DFT results

With DFT-r2SCAN, we obtain for CeNi2Si2 in I4/mmm a bulk modulus of 138 GPa. With r2SCAN+rVV10, we obtain for Hg3Cd8WSe12 in P1 a bulk modulus of 44 GPa. Calculations on cubic perovskite potassium trifluoromagnesate with r2SCAN+rVV10 yield a bulk modulus of 81 GPa. As measured, it has a bulk modulus of 75 GPa (cubic perovskite, adiabatic). Calculations on Ca3Pd2Pb2 in Pbcm with DFT-r2SCAN yield a bulk modulus of 52 GPa. Calculations on ErV3O9 in C2/c with r2SCAN+U yield a bulk modulus of 30 GPa. With DFT-r2SCAN, we obtain for CaMgGe in Pnma a bulk modulus of 51 GPa. With r2SCAN+rVV10, we obtain for rubidium calcium tribromide in Pnma a bulk modulus of 20 GPa. With DFT-r2SCAN, we obtain for Hf3Tc2Pt in P4/mmm a bulk modulus of 197 GPa. With r2SCAN+rVV10, we obtain for MoZn16Sn15Sb16As16 in P1 a bulk modulus of 57 GPa. Calculations on Ta2CN in P4/mmm with DFT-r2SCAN yield a bulk modulus of 347 GPa. With DFT (LDA), we obtain for AuCu3-type ScIn3 a bulk modulus of 73 GPa. Calculations on CeIrAsN in P4/nmm with DFT-r2SCAN yield a bulk modulus of 106 GPa.